Calculated properties

We ran r2SCAN+SOC on nickel selenide [P4_2/mmc] (+3% uniaxial strain along [001], other dimensions held) and found that its mean carrier speed at the Fermi energy is 1.451 10⁵ m/s. When LaY [P3m1] is calculated with PBE (remark: doubtful), the mean carrier speed at the Fermi energy is 2.221 10⁵ m/s. We ran LDA on CdMnO2 [R-3m] (at 5 GPa) and found that its mean carrier speed at the Fermi energy is 2.361 10⁵ m/s and its maximum site-projected spin moment is 4.335 Bohr magnetons. When 4H-Au [P63/mmc] is calculated with r²SCAN (remark: doubtful), the mean carrier speed at the Fermi energy is 14.05 10⁵ m/s. We ran r²SCAN on AgTe2Se [I4/mmm] (-4.5% uniaxial strain along [001]) and found that its mean carrier speed at the Fermi energy is 7.254 10⁵ m/s and its axial stress under uniaxial loading (tensile positive) is -3.557 GPa. We ran LDA on L12 Pt3In [Pm-3m] and found that its mean carrier speed at the Fermi energy is 3.989 10⁵ m/s, its arithmetic mean of the Voigt and Reuss shear moduli is 79.22 GPa, its Hill Young's modulus EH is 214.6 GPa, its elastic modulus C11 is 318.8 GPa, its elastic modulus C12 is 208.6 GPa and its elastic modulus C44 is 101.0 GPa. When L12 SnNi3 [Pm-3m] is calculated with LAK, the mean carrier speed at the Fermi energy is 1.653 10⁵ m/s. When ordered RuGe0.5Si0.5 [P4/mmm] (-1% biaxial strain in the (110) plane) is calculated with PBE (remark: doubtful), the mean carrier speed at the Fermi energy is 7.808 10⁵ m/s. We ran RPBE on L12 Fe3Ni (remark: doubtful) and found that its mean carrier speed at the Fermi energy is 2.631 10⁵ m/s. When InGaAs2 [R-3m] is calculated with r2SCAN+rVV10 (remark: doubtful), the mean carrier speed at the Fermi energy is 7.757 10⁵ m/s. When PtSe [P4_2/mmc] is calculated with LDA, the mean carrier speed at the Fermi energy is 2.252 10⁵ m/s. When Ac [Fm-3m] is calculated with r²SCAN (remark: doubtful), the mean carrier speed at the Fermi energy is 3.640 10⁵ m/s. When ZnCu2 [I4/mmm] is calculated with PBE (remark: doubtful), the mean carrier speed at the Fermi energy is 11.78 10⁵ m/s. When L12 LaPd3 is calculated with r2SCAN+rVV10, the mean carrier speed at the Fermi energy is 7.763 10⁵ m/s. When AgCu2Sn [Fm-3m] (+4.5% biaxial strain in the (111) plane) is calculated with PBE+D3(BJ) (remark: doubtful), the mean carrier speed at the Fermi energy is 10.37 10⁵ m/s. When hcp ruthenium is calculated with PBEsol (remark: doubtful), the mean carrier speed at the Fermi energy is 6.605 10⁵ m/s.